MgPdCd [P6₃/mmc] / r²SCAN / density: 7.71 g/cm³ / energy above competing phases: 28 meV/atom / cohesive energy: 2.75 eV/atom / states at Fermi level: 0.34 per eV per atom
RuO4 [P-43n], (100) surface / r²SCAN / surface energy: 0.1 J/m²